Calculations on Ba₃PdGe₂ (Cmcm) with r²SCAN yield a crystal density of 5.60 g/cm3, a decomposition energy (negative if stable) of 64 meV per atom, a cohesive energy per atom of 3.66 eV/atom and an electronic density of states at the Fermi level N(EF) of 0.29 per eV per atom.